DFT results

gas-phase dissociative electron attachment e⁻ + BMe2(OH) → BMe(OH) + CH3⁻ | ωB97M-V//ωB97X-D3(BJ) (remark: not checked against measurements) | thermochemical reaction threshold ΔE(0 K): 4.42 eV
gas-phase dissociative ionization e⁻ + WO(OMe)2 → W(OMe)2 + O⁺ + 2 e⁻ | ωB97M-V//ωB97X-D3(BJ) (remark: not checked against measurements; a ground state's spin is unsure) | thermochemical reaction threshold ΔE(0 K): 21.01 eV
gas-phase dissociative electron attachment e⁻ + SnMe4 → SnMe3⁻ + CH3 | ωB97M-V//ωB97X-D3(BJ) (remark: not checked against measurements) | thermochemical reaction threshold ΔE(0 K): 1.44 eV
gas-phase electron-impact dissociative ionization In(NCO)2 + e⁻ → NCO⁺ + In(NCO) + 2e⁻ | ωB97M-V//ωB97X-D3(BJ) (remark: not checked against measurements) | thermochemical reaction threshold ΔE(0 K): 13.36 eV
InBr3⁻ + InBr3 product channel of electron attachment to [InBr3]2 in the gas phase | PBE0-D3(BJ)//ωB97X-D3(BJ) (remark: not checked against measurements) | thermochemical reaction threshold ΔE(0 K): -1.27 eV
reaction RhF(OH)(g) + e⁻ → Rh(OH)⁻(g) + F(g) | PBE0-D3(BJ)//ωB97X-D3(BJ) (remark: not checked against measurements; a ground state's spin is unsure) | thermochemical reaction threshold ΔE(0 K): 3.36 eV
ion-pair production in the gas phase (e + SiBrI → SiI⁺ + Br⁻ + e) | r2SCAN-D4//ωB97X-D3(BJ) (remark: not checked against measurements) | thermochemical reaction threshold ΔE(0 K): 7.66 eV
gas-phase dissociative ionization e⁻ + SiMe2F → SiMeF + CH3⁺ + 2 e⁻ | r2SCAN-D4//ωB97X-D3(BJ) (remark: not checked against measurements) | thermochemical reaction threshold ΔE(0 K): 12.63 eV
the gas-phase dissociative ionization e⁻ + CuFCl → CuF⁺ + Cl + 2 e⁻ | CCSD(T)//ωB97X-D3(BJ) (remark: not checked against measurements) | thermochemical reaction threshold ΔE(0 K): 13.38 eV
gas-phase dissociative electron attachment e⁻ + PH2(OSiMe3) → PH(OSiMe3) + H⁻ | PBE0-D3(BJ)//ωB97X-D3(BJ) (remark: not checked against measurements) | thermochemical reaction threshold ΔE(0 K): 2.52 eV
the gas-phase dissociative ionization e⁻ + CF2BrI → CF2Br⁺ + I + 2 e⁻ | ωB97M-V//ωB97X-D3(BJ) | thermochemical reaction threshold ΔE(0 K): 10.28 eV
gas-phase dissociative ionization e⁻ + InCl2(dmae) → InCl2 + dmae⁺ (rearranged) + 2 e⁻, dmae: 2-dimethylaminoethoxo | r2SCAN-D4//ωB97X-D3(BJ) (remark: not checked against measurements) | thermochemical reaction threshold ΔE(0 K): 8.80 eV